First-principles data

We ran r²SCAN on orthorhombic W2Na2O7 in Cmce and found that its density ρ is 5.55 g/cc, its formation energy with respect to competing phases is -1 meV per atom and its crystal binding energy relative to isolated atoms is 5.78 eV per atom.